According to ωB97M-V//r2SCAN+rVV10, the etch step (*CH2)2(*O)SiF + HF(g) + NH3(g) → (*CH2)(*O)SiF2 + *CH3 + NH3(g) (HF breaking the Si-C back bond, with NH3 as the proton's relay; CH2 in place of two of the site's O neighbours) on α-cristobalite SiO2(101) with 4.9 single silanols per nm² (1.63 nm² cell) (remark: not checked against measurements; a proton is already shared or passed in the adsorbed state) has a co-adsorption energy of both molecules before reaction (negative if bound) of -1.39 eV.

According to DFT-HSE06, the vacancy–B complex (VN–BAl) in 2H-aluminum nitride (charge 0, spin 1/2, about Cs symmetry, nucleus: Al with 3 N at 1.90 to 1.92 Å, 3.34 Å from the atom with the most spin, mean of 2 alike) (remark: the isotropic part lacks core polarization) has an isotropic ²⁷Al hyperfine coupling a of 4.69 MHz and an axial ²⁷Al hyperfine coupling b (A∥ = a + 2b) of 2.90 MHz.

At the DFT-HSE06 level, a Si substitutional on Se (SiSe) in alpha-bismuth(III) selenide (on the 6c site with 3 Bi neighbours at a mean 2.85 Å) (remark: a further charge may be stable; this method missed its lab check) shows a highest stable charge of 4 e and a lowest stable charge of 0.00 e.

At the ωB97X-D3(BJ) level, the gas-phase conversion of TaF3I2 to TaF2I3 via protonolysis by HI with release of HF shows a Ta-I distance (new bond in the first product) of 2.61 Å, a Ta-I Mayer bond order (new bond in the first product) of 1.21, a Hirshfeld charge on the Ta in the first product of 0.54 e, a H-F distance (new bond in the second product) of 0.93 Å and a H-F Mayer bond order (new bond in the second product) of 0.97.

At the HSE06 on r2SCAN geometries level, an O atom (bonded to 3 In; 3.38 Å from the defect) at an O vacancy (charge +2; the missing O was bonded to 2 In and 2 Zn; nearest metals Zn at 2.3 Å, In at 2.4 Å, In at 2.4 Å, Zn at 2.7 Å and In at 3.8 Å) in amorphous In-Zn-O with In:Zn = 5:1 (remark: such values missed their lab check; a learned potential made the glass) shows a quadrupole coupling C_Q of ¹⁷O of 5.68 MHz.

According to harmonic transition-state theory on optB88-vdW//rev-vdW-DF2, the reaction SiH2I2* → SiH2I* + I* on Si-terminated CoSi2(111) precovered with 6.3 CH2CHCH2 per nm² (1.12 nm² cell) (remark: the same calculation in rev-vdW-DF2 missed its lab check on clean surfaces' barriers; the surface itself rearranges; the layer rearranges into a higher form than its reference, and a lower one may exist; the search may have missed a lower arrangement of the layer; a lower path may have been missed; no saddle, and the path may rise further) has a log10 of the backward rate constant in s⁻¹ (300 °C, per site at unit coverages) of 9.7.

At the RPBE ΔSCF on r2SCAN+rVV10 geometries level, a Ta atom (in Cl4Ta; bonded to 4 Cl, and to 4 Cu of the surface) of the adsorbed product of the step TaCl5 → TaCl4* + Cl* on clean Cu(111) (coverage 1.14 per nm²) (remark: its lab check passed, but had no case like this; its calibration, in a metal, may not carry over; the product may have lower forms; less sure for a transition metal in a compound) shows a core-level Ta 4f7/2 binding energy (from the Fermi level, calibrated to one measured line) of 24.16 eV.

At the HSE06 ΔSCF level, an N atom (bonded to 3 Si at 1.77 to 1.82 Å; 2.9 Å from the defect's centre; 0.9 Å into the 4H-SiC from the interface at the C face (000-1) of 4H-SiC) at interstitial H (charge -1; 0.2 Å into the amorphous SiO2 from the interface at the C face (000-1) of 4H-SiC) in a stack of SiO2 (nitrided) on SiC (4H polytype, polar planes) (remark: atoms' shifts narrowly missed their lab check; one small model of the interface; atoms move off their sites) shows a core-level N 1s binding-energy shift (relative to the same atom without the defect) of -0.45 eV.

At the transition-state theory with Eckart tunneling on ωB97M-V//ωB97X-D3(BJ) level, the gas-phase conversion of Sn(CH3)4 to Sn(CH3)3(PH2) via protonolysis by PH3 with release of CH4 (remark: this method missed its lab check on rates) shows a log10 of the reaction probability per collision (100 °C, high-pressure limit) of -35.8, a log10 of the reaction probability per collision (200 °C, high-pressure limit) of -29.1, a log10 of the reaction probability per collision (300 °C, high-pressure limit) of -24.6 and a log10 of the reaction probability per collision (400 °C, high-pressure limit) of -21.4.

At the r2SCAN molecular dynamics level, the recoil ejection of AlCl2 from the surface of clean Al(111) surface after addition of 10.9 Cl/nm² (kick along the outward normal to the group AlCl2 as a whole, which has 2 Al-Cl bonds to the surface and whose Al lies 1.96 Å below the highest atom, 0.83 nm² cell at 0 K, one trajectory after a recoil of 3.154 eV, the departing fragment being the kicked atoms with any ligands that hung on them, less any that have broken away) shows a magnetic moment within the departing fragment's atomic spheres (at 666.4 fs) of 0.00 μB.

At the optB88-vdW//rev-vdW-DF2 level, the reaction RhF6* → RhF5* + F* on Si-terminated MnP-type RhSi(011) (axes b < a < c) precovered with 10.1 F per nm² (1.58 nm² cell) (remark: the same calculation in rev-vdW-DF2 missed its lab check on clean surfaces' barriers; the surface itself rearranges; it may split as it lands; the layer has a lower arrangement that the search missed; the saddle has no imaginary mode on a rigid slab; a structure isn't fully relaxed; the layer rearranges into a higher form than its reference, and a lower one may exist; may include a further rebuilding of the surface) shows an activation barrier from the adsorbed reactant of 0.39 eV.

According to r2SCAN on HSE06 geometries, the H–Y complex (H_i–Y_Zr) in zircon-type ZrSiO4 (charge -1, spin 1/2, about C1 symmetry, nucleus: Zr with 8 O at 2.16 to 2.35 Å and 1 H at 2.55 Å, with the most spin) (remark: hardly checked against measurements for such a metal; this charge is never the stable one; much of the isotropic part may be the PAW potential's error; the isotropic part is numerically unsure by about 3 MHz; the orbital term is left out, and may be large; the isotropic part lacks core polarization; in a test radical the isotropic part was over 25% off the all-electron value) has an isotropic ⁹¹Zr hyperfine coupling a of 169 MHz.

According to ωB97M-V//ωB97X-D3(BJ), the reactant complex of the gas-phase ligand exchange NbHCl4 + BH3 → NbH2Cl3 + BH2Cl (singlet) (remark: not checked against measurements) has an enthalpy at 298 K relative to the separated reactants of -111.9 kJ/mol.

According to DFT (LDA), Li/Nb co-doped zinc-blende GaN (16.7% Li and 16.7% Nb, as fractions of cation sites) (stress-free, one quasi-random Ga32Li8Nb8N48 cell) (remark: not checked against measurements) has a lattice constant a of 4.518 Å.

According to r2SCAN ΔSCF, Sb on Si's site next to interstitial F in zinc-blende SiGe (F-43m) (an ordered alloy, charge 0, atom: Sb with 1 F at 2.57 Å and 4 Ge at 2.59 to 2.64 Å, part of the defect) (remark: such values missed their lab check, which had only other elements; one k-point can split like atoms by about 0.3 eV) has a core-level Sb 3d binding-energy shift (relative to Sb on Si's site at charge +1) of -0.36 eV, an initial-state part of the Sb 3d shift (relative to Sb on Si's site at charge +1) of -0.36 eV and a final-state (screening) part of the Sb 3d shift (relative to Sb on Si's site at charge +1) of 0.00 eV.

According to transition-state theory on r2SCAN+rVV10, the reaction Si-O + H2S → Si-SH + H-O of one molecule with one Si-O bond in a-La2Si2O7 (at one 1.66 Å bond picked as typical, with the attacked Si bonded to 4 O, and the leaving O to 2 Si at an angle of 118° to the bond) (remark: not checked against measurements; a learned potential made the glass; other bonds change too; the search is unsure in glasses with a metal; the highest of 2 saddles; includes the molecule's move from another atom, where it may react more easily; rough, as the saddle's unstable mode wasn't resolved; a higher saddle may lie on the way; no tunnelling or back reaction) has a log10 of the rate constant in s⁻¹ (once the molecule is beside the bond, 400 °C) of 5.0 and a log10 of the rate constant in s⁻¹ (once the molecule is beside the bond, 900 °C) of 8.4.